otherwise H-covered Si(110), reaction PH3(g) → PH2* + H* (dissociative adsorption) at two bonded surface atoms (bare Si and bare Si), 1.25 nm² cell
functional: rev-vdW-DF2//r2SCAN+rVV10
remark: not checked against measurements
adsorption energy before reaction (negative if bound): -0.97 eV
reaction energy (from the separated reactants to the product): -2.21 eV